DFT results

With DFT (PBEsol), we obtain for trigonal ScInN2 (P3m1) an incompressibility of 140 GPa.